formula & space group & functional & average QTAIM charge of La [e] & average QTAIM charge of Cu [e] & average QTAIM charge of Ru [e] & average QTAIM charge of O [e] \\
\hline
LaCu3Ru4O12 & Im-3 & r2SCAN meta-GGA & 2.13 & 1.20 & 1.74 & -1.06 \\